Formula	Space group	System	Functional	Remark	Result
cubic intermetallic YZrMo4	F-43m, no. 216	neutral missing molybdenum atom (VMo), 24-atom supercell, elemental reference states	r²SCAN+D3(BJ)-ATM	-	formation energy E_f 3.26 eV
Ba12AlZn2	I4/m	-	PET-OMAD-S (machine-learned potential)	-	elastic Debye temperature θD 115.2 K
CaGeO3 perovskite	Pnma, no. 62	substitutional sodium impurity at the calcium site (NaCa), 1 out of 8	HSE06	-	energy of substitution 5.91 eV
monoclinic Cd1 In4 S1 Sb4	Cm, no. 8	substitutional tellurium impurity at the antimony site (TeSb) (site 4 of 4), 1 out of 12	r2SCAN	-	cell length a 7.992 Å; lattice parameter b 4.611 Å; mean dopant-site bond length (CN = 4) 2.926 Å; ΔV_atom/V_atom 0.918 %
cubic intermetallic TiTaMoRu	F-43m, no. 216	substitutional bismuth impurity at the tantalum site (BiTa), 1 out of 8	HSE06	-	density of states within about 0.4 eV of the Fermi energy 0.628 states/eV per atom
monoclinic Cd6 S5 Se1	C2, no. 5	neutral missing sulfur atom (VS) (site 2 of 3), 36-atom supercell, elemental reference states	HSE06	doubtful: it includes the strain energy of another functional's geometry	formation energy E_f 3.00 eV
Ca8As5S	I-4	Sn substituting for As (site 2 of 2), 1 in 10	HSE06	-	density of states within about 0.4 eV of the Fermi energy 0.100 states/eV per atom
monoclinic ordered Hf1.5Zr0.5N	C2/m, no. 12	neutral interstitial hydrogen atom (H_i), 36-atom supercell, elemental reference states	HSE06	doubtful: it includes the strain energy of another functional's geometry	formation energy E_f -1.18 eV
orthorhombic intermetallic TiNb2Mo3	Amm2, no. 38	(010)-oriented surface, slab thickness = 6.8 Å	PBEsol	-	density of states within about 0.2 eV of the Fermi energy 1.270 states/eV per atom
Hf2IrRhCo2Ga2	P-4m2	-	r2SCAN	-	computed energy gap 0.00 eV
CuCdAlS3	Cm	(010) surface, 5.7 Å film	vdW-DF2	doubtful: it includes the strain energy of another functional's geometry	specific surface energy 0.61 J/m^2
rhombohedral intermetallic FeNi6	R-3, no. 148	(10-11)-oriented surface, slab thickness = 4.1 Å	HSE06	-	computed energy gap 0.00 eV
hexagonal tungsten nitride (WN2)	P6_422, no. 181	(10-11)-oriented surface, slab thickness = 15.8 Å	HSE06	-	IP 5.67 eV
tetragonal intermetallic Mo2WPt12	I4/m, no. 87	-	BEEF-vdW	-	density of states within about 0.4 eV of the Fermi energy 0.878 states/eV per atom
monoclinic As5 La1 P1 Y5	Cm, no. 8	-	r2SCAN	-	density of states within about 0.4 eV of the Fermi energy 0.086 states/eV per atom; ΔE_mix vs. C2/m LaY5As6 and C2/m LaY5P6 1.931 meV per atom
orthorhombic lanthanum manganese ruthenium antimonide (La6MnRu11Sb12)	Cmm2, no. 35	-	PBEsol+DMFT	-	maximum long-time d-shell magnetic moment in the paramagnetic phase 3.233 μB; maximum equal-time d-shell moment 3.427 μB